## Ba$_2$Sb$_2$HF (Pm)
r²SCAN+rVV10 results
calculated E$_g$: 0.00 eV

## imiterite (HgAg$_2$S$_2$)
HSE06 results
calculated E$_g$: 1.45 eV